Calculated properties

| Formula | Functional | r(Mo···H) of the scissile bond in the transition structure [Å] | Rigid-slab imaginary frequency at the first-order saddle point, given as a positive number [cm⁻¹] | net atomic Bader charges summed over the adsorbate in the transition state [e] | Zero-point vibrational energy correction to the forward reaction barrier [eV] |
|---|---|---|---|---|---|
| splitting of surface-bound MoH2 into surface-bound MoH and one hydrogen adatom on the molybdenum/silicon-terminated (110) face of tetragonal MoSi2 | rev-vdW-DF2 | 2.93 | 225 | -0.61 | -0.07 |